DFT results

When the (110) surface of ScZr5Ru4 (P4/mmm) (9.2 Å film) is calculated with SG4 (remark: doubtful: it includes the strain energy of another functional's geometry), the surface energy is 1.99 J m⁻².

When the Fe$_{7}$Ta$_{6}$ μ phase (10$\bar{1}$1) surface (8.2 Å thin film) is calculated with r2SCAN, the surface energy is 3.02 J m⁻².

We ran vdW-DF2 on the orthorhombic AlIn$_{4}$AsSb$_{4}$ (100) surface (Imm2) (9.0 Å thin film) (remark: doubtful: it includes the strain energy of another functional's geometry) and found that its surface energy is 0.39 J m⁻².

We ran r2SCAN on the monoclinic Ga$_{5}$P$_{4}$Sb (010) surface (Cm) (5.9 Å thin film) and found that its surface energy is 0.82 J m⁻².

We ran r2SCAN on the orthorhombic Mo$_{6}$Nb$_{5}$Ti (001) surface (Immm) (6.8 Å thin film) and found that its surface energy is 2.75 J m⁻².

When the rhombohedral Sn$_{2}$AuSb (11$\bar{2}$0) surface (R$\bar{3}$m) (8.4 Å thin film) is calculated with r2SCAN, the surface energy is 0.51 J m⁻².

When the monoclinic WTiSi$_{4}$ (001) surface (C2/m) (14.1 Å thin film) is calculated with PBEsol, the surface energy is 1.54 J m⁻².

When the monoclinic PdPtTe$_{4}$ (110) surface (C2/m) (11.9 Å thin film) is calculated with r2SCAN+D3(BJ) (remark: doubtful: it includes the strain energy of another functional's geometry), the surface energy is 0.89 J m⁻².